Calculated properties

We ran r2SCAN with spin–orbit coupling on LiRbSe4Y2 (Cmcm, #63) and found that its spin splitting ΔEVB is 0.00 meV, its valence-band spin-splitting coefficient α is 0.00 eV Å, its CB spin splitting is 0.00 meV and its conduction-band spin-splitting constant α is 0.00 eV Å.
We ran DFT-r2SCAN on AlF5Zn (C2/c, #15) and found that its mh* along c is 5.8 m_0, its mh* along b is 27 m_0 and its effective hole mass mh along the reciprocal axis a* is 39 m_0.
We ran DFT-r2SCAN on MnNa3Se6Ti2 (P-1, #2) and found that its mean Bader basin volume V_Bader of Na is 9.3 Å3, its mean Bader basin volume V_Bader of Mn is 12.3 Å3, its mean Bader basin volume V_Bader of Ti is 10.3 Å3 and its mean Bader basin volume V_Bader of Se is 33.1 Å3.
We ran DFT-r2SCAN on BaBi4CaO8 (R3m, #160) and found that its energy separation ΔE to the next valence band is 0.60 eV.
We ran r2SCAN+rVV10 on Li3Pa3Se8 (R-3m, #166) and found that its density of states at the Fermi level is 0.27 per eV per atom.
We ran DFT-r2SCAN on P4Sn3 (C2/m, #12) and found that its Fermi-level DOS projected onto Sn 5s orbitals (per eV per Sn atom) is 0.12, its Fermi-level DOS projected onto Sn 5p orbitals (per eV per Sn atom) is 0.16 and its Fermi-level DOS projected onto P 3p orbitals (per eV per P atom) is 0.21.
We ran DFT-r2SCAN on Bi2In9Mg (P4/mmm, #123) and found that its V/N is 27.1 A^3/atom.
When Sr2Pd2Pt (C2/c) is calculated with DFT-r2SCAN, the Fermi-level DOS projected onto Sr 4d orbitals (per eV per Sr atom) is 0.25, the Fermi-level DOS projected onto Pd 4d orbitals (per eV per Pd atom) is 0.18 and the Fermi-level DOS projected onto Pt 5d orbitals (per eV per Pt atom) is 0.28.
We ran DFT-r2SCAN on Rh2SnZn (Fm-3m, #225) and found that its lightness (L*) is 75, its CIE a* is -3, its yellowness (b*) is 6 and its C* is 6.
We ran DFT-r2SCAN on O9Os3Y (P21/m, #11) and found that its electron effective mass m* is 1.20 m_0.
When Ba3NiO9RuSb (P-3m1, #164) is calculated with r2SCAN+U, the bulk modulus divided by modulus of rigidity is 2.06, the longitudinal wave velocity is 5.46 km/s, the speed of sound (transverse waves) is 2.97 km/s, the Debye velocity is 3.31 km/s, the θD is 409 K and the minimum lattice thermal conductivity κ_min is 1.1 W m-1 K-1.
When Co3Sn2Y (P6/mmm, #191) is calculated with DFT-r2SCAN, the mean imaginary dielectric constant ε₂ due to interband transitions at wavelengths of 800 to 2500 nm is 36.